Computed values

- Ba2BiTaO6 in C2/m, -3% uniaxial strain along [010]: GLLB-SC conduction-band effective mass 0.58 mₑ
- SnZnRb<sub>2</sub>Te<sub>4</sub> in I-42m, -0.5% strain applied along the [001] axis: GLLB-SC conduction-band effective mass 0.37 mₑ
- BiSrRaSbO<sub>6</sub> in F-43m: PBEsol conduction-band effective mass 0.31 mₑ
- KRuAlH6 in P312: PBEsol conduction-band effective mass 0.89 mₑ
- ScSiGeTaO<sub>8</sub> in I-4m2, biaxial ε<sub>∥</sub> = +2.4%, (001) plane: r²SCAN (remark: doubtful) conduction-band effective mass 2.44 mₑ
- SrZrO3 in Cmcm, +1.8% shear strain between [100] and [001]: PBEsol conduction-band effective mass 0.60 mₑ
- AlGa<sub>3</sub>PAs<sub>3</sub> in P3m1, +2% (10-10) biaxial strain, out-of-plane dimension fixed: PBEsol conduction-band effective mass 0.05 mₑ
- CCl3F3Ge in C2/m, on the lattice of CCl3F3Si: r²SCAN+D3(BJ) (remark: doubtful) conduction-band effective mass 2.22 mₑ
- Mg<sub>6</sub>S<sub>4</sub>SeTe in Cm: LDA conduction-band effective mass 0.22 mₑ
- CdPb<sub>3</sub>SeTe<sub>3</sub> in Cm, biaxial ε<sub>∥</sub> = +3%, (001) plane: r²SCAN (remark: doubtful) conduction-band effective mass 0.20 mₑ
- TiMn<sub>2</sub>ZnO<sub>6</sub> in R3, biaxial ε<sub>∥</sub> = +0.75%, (0001) plane: PBEsol (remark: doubtful) conduction-band effective mass 1.94 mₑ
- C<sub>4</sub>Br<sub>6</sub> in C2/m: rVV10 (remark: doubtful) conduction-band effective mass 1.51 mₑ
- Zn<sub>2</sub>Cd<sub>3</sub>STe<sub>4</sub> in Cm, pressure: 3 GPa: HSE06 conduction-band effective mass 0.12 mₑ
- zinc-blende beryllium telluride, +2.4% [110] uniaxial strain, lateral dimensions fixed: HSE06 conduction-band effective mass 0.35 mₑ
- Bi<sub>2</sub>Sr<sub>3</sub>O<sub>8</sub> in R-3m: r²SCAN conduction-band effective mass 0.33 mₑ
- CI<sub>2</sub>Se<sub>4</sub> in Pna2<sub>1</sub>, pressure: 6 GPa: HISS (remark: doubtful) conduction-band effective mass 0.35 mₑ